Crystal  Symmetry  Theory  Mean atomic volume [Å^3/atom]
triclinic Au1 H1 Se1  #2  SCAN+rVV10  21